Computed values

With transition-state theory on r2SCAN+rVV10 (no better than guessing on published processes), we obtain for the initial uptake of Mo(C6H6)2 after the inhibitor acetic acid (100 Pa; a full layer wherever it stays) on bare Mo(110) versus amorphous Si3N4 with 4.3 NH2 and 4.3 NH per nm² (precursor at 10 Pa) (remark: this method missed its lab check on sticking probabilities; first steps on ideal surfaces, not a film's selectivity; one patch of a glass that a learned potential made; the limits are for a further step that takes 1 s or no time; the slab has a lower form; this approach missed its lab check on selectivity; uptake on Si3N4 is rough) a lower limit of log10 of the uptake rate on Mo(110) over that on Si3N4 (150 °C) of -11.2 and a upper limit of log10 of the uptake rate on Mo(110) over that on Si3N4 (150 °C) of 16.0.